Computed values

HSE06 gives chalcopyrite CdGeP<sub>2</sub> (I-42d) (carriers: holes) a smallest principal hole effective mass (HSE06) of 0.22 mₑ, a largest principal hole effective mass (HSE06) of 0.45 mₑ, an assured m*<sub>DOS</sub>,h (HSE06) of 0.34 mₑ, a N<sub>v</sub>*K* for holes (HSE06) of 1.0, an assured hole complexity factor calculated with the HSE06 hybrid functional of 1.0 and a minimum vertical separation between the two highest valence bands near the VBM (HSE06) of 0.14 eV.

r2SCAN gives La<sub>4</sub>Ti<sub>2</sub>W<sub>7</sub>O<sub>27</sub> (lanthanum titanium tungsten oxide) (P321) a compression modulus of 223 GPa.

PBEsol predicts that intermetallic Ti<sub>2</sub>W<sub>3</sub>Mo<sub>5</sub>Re<sub>4</sub> (P4/mmm) has a ρ of 14.67 g/cc, an E<sub>hull</sub> (compound itself excluded from the hull) of 36 meV per atom and a density of states at the Fermi level of 0.63 per eV per atom.

r2SCAN gives Sr<sub>2</sub>AgInP<sub>2</sub>H<sub>2</sub> (Pmna) a calculated band gap E<sub>g</sub> of 1.57 eV.